Computed values

Compound	Space group	Method	Result
rhombohedral Li2ZnCoF6	No. 146	r2SCAN+U	electrons per atom (filled shells, Zn 3d) 10; band centre from the valence band top (filled shells, Zn 3d) -4.08 eV; electrons per atom (filled shells, Co 3d) 7.1; band centre from the valence band top (filled shells, Co 3d) -2.07 eV; electrons per atom (filled shells, F 2p) 5.8; band centre from the valence band top (filled shells, F 2p) -3.87 eV
monoclinic SnV4O12	No. 5	HSE06 hybrid DFT	theoretical least direct gap 4.34 eV; theoretical band gap with spin-orbit coupling 4.23 eV; theoretical least direct gap with spin-orbit coupling 4.33 eV
tetragonal CaCu2Zn4	No. 139	r2SCAN meta-GGA	nearest neighbours (Cu–Cu) 2.50 Å; nearest neighbours (Zn–Zn) 2.50 Å; nearest neighbours (Ca–Zn) 2.84 Å
orthorhombic TaPdB	No. 63	r2SCAN meta-GGA	interband ε2 (3 eV) 18; interband ε2 (5 eV) 10